Crystal, System, Functional, Remark, Result
α-quartz SiO2(10-10) with a vicinal silanol density of 7.6 nm⁻², "etch step (*O)2Si(OH)2 + H2O(g) → (*O)Si(OH)3 + *OH (H2O breaking the Si-O back bond; once the site has reacted with 1 H2O), cell area 1.31 nm²", transition-state theory on HSE06-D3(BJ)//r2SCAN+rVV10, r2SCAN+rVV10 missed its lab check on barriers; a higher saddle may lie on the way, "base-10 logarithm of the reaction rate in s⁻¹ per unoccupied site, starting from the gaseous reactant at 1 Torr and 25 °C -18.6; base-10 logarithm of the reaction rate in s⁻¹ per unoccupied site, starting from the gaseous reactant at 1 Torr and 250 °C -10.0; base-10 logarithm of the reaction rate in s⁻¹ per unoccupied site, starting from the gaseous reactant at 1 Torr and 600 °C -5.3; log10 of the forward rate constant (s⁻¹) at 25 °C, starting from the adsorbed reactant -17.6; log10 of the forward rate constant (s⁻¹) at 250 °C, starting from the adsorbed reactant -4.8; log10 of the forward rate constant (s⁻¹) at 600 °C, starting from the adsorbed reactant 1.9"
(100) germanium with a 2×1 dimer reconstruction and every dimer atom singly H-terminated, "etch step (*Ge)2(*GeH)Ge(OCH3) + HCl(g) → (*Ge)2GeCl(OCH3) + *GeH2 (HCl breaking the Ge-Ge dimer bond), cell area 1.28 nm²", transition-state theory on HSE06-D3(BJ)//r2SCAN+rVV10 with a ωB97M-V cluster correction, r2SCAN+rVV10 missed its lab check on barriers, "base-10 logarithm of the reaction rate in s⁻¹ per unoccupied site, starting from the gaseous reactant at 1 Torr and 25 °C -18.7; base-10 logarithm of the reaction rate in s⁻¹ per unoccupied site, starting from the gaseous reactant at 1 Torr and 250 °C -9.3; base-10 logarithm of the reaction rate in s⁻¹ per unoccupied site, starting from the gaseous reactant at 1 Torr and 600 °C -4.2"
"Si(111), with one H on each top Si atom", "etch step (*Si)3Si(OCH3) + H2O(g) → (*Si)2Si(OCH3)(OH) + *SiH (H2O breaking the Si-Si back bond), 1.15 nm² cell", transition-state theory on r2SCAN+rVV10, this method missed its lab check on barriers, "base-10 logarithm of the reaction rate in s⁻¹ per unoccupied site, starting from the gaseous reactant at 1 Torr and 25 °C -23.3; base-10 logarithm of the reaction rate in s⁻¹ per unoccupied site, starting from the gaseous reactant at 1 Torr and 250 °C -12.3; base-10 logarithm of the reaction rate in s⁻¹ per unoccupied site, starting from the gaseous reactant at 1 Torr and 600 °C -6.2; log10 of the forward rate constant (s⁻¹) at 25 °C, starting from the adsorbed reactant -18.3; log10 of the forward rate constant (s⁻¹) at 250 °C, starting from the adsorbed reactant -5.7"